Computed values

According to r2SCAN + Landauer transport, Ta-decorated Σ3 (111)[11̄0] STGB of BCC W (substituting for W, 5.75 solute atoms per nm²) (remark: this method missed its lab check on pure metals' clean boundaries; the functionals differ widely on the added resistance; may not be converged) has a solute-induced increase in specific grain boundary resistance of 0.070 fΩ m², an area-specific resistance of 1.54 fΩ m², an average reflection probability R of 56.5 % and a specific Landauer conductance (per unit area) of 0.3678 ×10¹⁵ S/m².